DFT results

compound  space group  theory  cell volume per atom [Å^3/atom]
Cs2KRbCa4Sb4  I4mm  DFT (LDA)  39